First-principles data

## K2ZrWO6 (Fm-3m)
LDA results
volume: 12.6 Å³/atom